Q: What does PBEsol give for LaBiFe2O6 (space group R32)?
A: The net moment is 0.61 μB/atom.

Q: What does PBE give for bcc Fe (space group Im-3m)?
A: The net moment is 2.11 μB/atom.
When it is measured, the saturation moment per atom is 2.2 μB (bcc, 0 K).

Task: estimate the PBE result for Mn2FePtNi4 (space group Pmm2).
Answer: net moment 1.37 μB/atom

Q: What does r2SCAN+rVV10 give for MnNiSb2S6 (space group C2)?
A: The net moment is 0.27 μB/atom.

Q: What does r²SCAN give for Ba3SrCo2O6 (space group Cc)?
A: The net moment is 0.00 μB/atom.

Q: What does LDA give for gamma-Ni?
A: The net moment is 0.54 μB/atom.
In experiments on it, the saturation moment per atom is 0.62 μB (fcc).

Task: estimate the rSCAN result for breathing pyrochlore CuInCr4S8.
Answer: net moment 0.86 μB/atom

Q: What does rev-vdW-DF2 give for CdCl2-type NiCl2 (under an applied pressure of 3 GPa)?
A: The net moment is 0.67 μB/atom.